{"compound": "BaAu2Si", "space_group": "P63/mmc", "method": "DFT (PBEsol)", "D(E) averaged from about 0.2 eV below to about 0.2 eV above E_F [states/eV per atom]": 0.440, "Voigt–Reuss–Hill shear modulus [GPa]": 23.06, "modulus of elasticity (Hill average) [GPa]": 62.07, "C11 [GPa]": 107.0, "C12 [GPa]": 55.15, "C13 [GPa]": 48.05}
{"compound": "rhombohedral Pt₂AuSn₄", "space_group": "#166", "method": "TPSS", "D(E) averaged from about 0.2 eV below to about 0.2 eV above E_F [states/eV per atom]": 0.326}